compound	symmetry	theory	remark	result
W3Zn2CdAl6	Fmmm	r2SCAN	-	density of states within about 0.4 eV of the Fermi energy 0.094 states/eV per atom; highest Γ-point phonon frequency of the simulation cell 397.6 cm-1; formation energy referenced to the I4/mmm phases of WZnAl2 and WCdAl2 13.11 meV atom⁻¹
ZrRu2N3	P4/mmm	r2SCAN	-	density of states within about 0.4 eV of the Fermi energy 0.624 states/eV per atom; DOS spin polarization near E_F -43.86 %; highest spin moment of any atom 1.083 Bohr magnetons
ordered SnSe1.5Te0.5	P-6m2	rVV10	doubtful	density of states within about 0.4 eV of the Fermi energy 0.520 states/eV per atom
MoNb5N6	P-62m	r²SCAN+D3(BJ)	-	density of states within about 0.4 eV of the Fermi energy 0.190 states/eV per atom
B2 TiCo	-	MVS	-	density of states within about 0.4 eV of the Fermi energy 0.717 states/eV per atom; DOS spin polarization near E_F 64.52 %; highest spin moment of any atom 1.395 Bohr magnetons
Ga	R-3m	r²SCAN+SOC	-	density of states within about 0.4 eV of the Fermi energy 0.227 states/eV per atom
Cd3Ga3Bi3SeS2	Cm	HSE06	-	density of states within about 0.4 eV of the Fermi energy 0.037 states/eV per atom
La2CoAg3Si4	C222	PBEsol	not the ground state	density of states within about 0.4 eV of the Fermi energy 0.511 states/eV per atom; DOS spin polarization near E_F -22.50 %; G_H 58.00 GPa; E_Hill 148.7 GPa; highest Γ-point phonon frequency of the simulation cell 381.4 cm-1; highest spin moment of any atom 0.678 Bohr magnetons